Na$_3$SeF (Pm-3m); HSE06 hybrid DFT; calculated E$_g$^dir: 3.38 eV; calculated E$_{gap}$ with SO coupling: 3.17 eV; crystal density: 3.05 g/cm³; E$_{hull}$ (compound itself excluded from the hull): 28 meV/atom
Ba26MgO27 (Fm-3m); r²SCAN0; magnetic moment per atom: 0.00 μB/atom
LaCo$_2$ (P6/mmm); r2SCAN meta-GGA; bulk modulus: 88 GPa
CuZn5S5Cl (Pmc21); r²SCAN+rVV10; magnetic moment per atom: 0.00 μB/atom
Ta3Ir12Ge2 (Cm); r2SCAN meta-GGA (remark: with spin-orbit coupling); E$_{hull}$ (compound itself excluded from the hull): 72 meV/atom
Ni$_4$GeSi (Pmn2$_1$); r2SCAN meta-GGA; magnetic moment per atom: 0.00 μB/atom
Mg$_2$Nb$_5$Ir$_5$Zn$_3$Sb$_2$ (Imm2); r2SCAN meta-GGA; volume: 17.5 Å3/atom
Mg2Ir5ZnB2 (P4/mbm); r2SCAN meta-GGA; crystal density: 14.16 g/cm³; E$_{hull}$ (compound itself excluded from the hull): -56 meV/atom; cohesion energy: 5.78 eV/atom; electronic density of states at the Fermi level N(E$_F$): 0.30 per eV per atom
CsScSe$_2$ (R-3m); G₀W₀@r²SCAN; calculated G₀W₀ quasiparticle band gap: 2.85 eV
B$_2$SO$_6$ (C2/m); r²SCAN+rVV10; crystal density: 2.06 g/cm³; E$_{hull}$ (compound itself excluded from the hull): 61 meV/atom; cohesion energy: 5.58 eV/atom
LaCoSi$_2$ (Cmcm); r2SCAN meta-GGA (remark: the magnetic order is undecided); largest atomic magnetic moment: 0.55 Bohr magnetons; μ_0M_s: 0.00 T; spin polarization ratio at the Fermi energy (absolute value): 0.00 %; min(E$_{non}$-FM) − E$_{FM}$: -2 meV per magnetic atom
Zr3Ge2C2 (R-3m); DFT (PBEsol); volume: 15.9 Å3/atom
Cd$_4$TaNb$_3$O$_{14}$(10-17) slab (R-3m); r2SCAN meta-GGA; surface energy σ: 1.30 J/m2
In7Ga24IrO48 (P1); HSE06 hybrid DFT; calculated E$_{gap}$ with SO coupling: 1.63 eV; crystal density: 6.30 g/cm³; E$_{hull}$ (compound itself excluded from the hull): 15 meV/atom
Al$_{12}$O$_{17}$ (P6$_3$mc); HSE06 hybrid DFT; calculated E$_g$^dir: 4.21 eV
RaSn2O5 (C2/c), (100) surface; r2SCAN meta-GGA; semilocal ionisation potential IP = E$_{vac}$ − E$_V$: 3.57 eV; electron affinity χ from a semilocal functional: 1.53 eV
AgAuSe (C2/m), (11-1) surface; the study of adsorption in HSE06+D4 (starting from r²SCAN's structures); energy of adsorption of oxygen from D4-corrected HSE06: 2.53 eV; energy of adsorption of sulfur from D4-corrected HSE06: 0.22 eV; ΔE_O* − ΔE_S* at the HSE06-D4 level: 2.31 eV
RhOsSbTeS$_2$ (P2$_1$); r²SCAN+rVV10; crystal density: 9.11 g/cm³; E$_{hull}$ (compound itself excluded from the hull): 87 meV/atom; cohesion energy: 4.77 eV/atom
NiRu (Pmmn), (012) surface; r2SCAN meta-GGA; surface energy σ: 2.51 J/m2
Sn$_2$SbSe$_6$ (P-31m); r²SCAN+rVV10; crystal density: 5.78 g/cm³; E$_{hull}$ (compound itself excluded from the hull): 27 meV/atom; cohesion energy: 3.23 eV/atom; electronic density of states at the Fermi level N(E$_F$): 0.37 per eV per atom
olivine MgNiSiO$_4$; r²SCAN+U; bulk modulus: 143 GPa
Hf$_2$RuPb(001) slab (P4/nmm), slab: large; r2SCAN meta-GGA; r²SCAN adsorption energy of H: 0.54 eV
TiNi$_{15}$Cu$_{14}$H$_{16}$ (P4); r2SCAN meta-GGA; formation energy per atom: -0.03 eV/atom
HfZr2V2MnGe3 (Pmmn); r2SCAN meta-GGA; volume: 17.0 Å3/atom
Tl2Mg15Be15S32 (P2), no spin; r²SCANh; calculated energy gap: 1.35 eV
M-type LuTaO4 (C2/c), neutral Ta vacancy; r2SCAN meta-GGA; change in net spin moment caused by a single vacancy: 1 Bohr magnetons
RbSbO3 (R-3); r²SCAN+rVV10; stabilisation energy of the self-trapped hole relative to the delocalised hole: 1.17 eV; self-trapped hole level depth: 2.86 eV
TiIrO$_4$(130) slab (Cmmm); r2SCAN meta-GGA; surface energy σ: 1.42 J/m2
BeInI$_3$ (Pmma); r²SCAN+rVV10; formation energy per atom: -0.55 eV/atom
TlBa$_{22}$BiTh$_8$S$_{56}$ (Cm); r²SCAN+rVV10; volume: 28.1 Å3/atom
Cs2NiTe2 (Cmmm), (201) surface, no spin; r²SCAN+rVV10; surface energy σ: 0.35 J/m2
V$_2$ReN$_3$(10-11) slab (P-6m2); r2SCAN meta-GGA; surface energy σ: 1.66 J/m2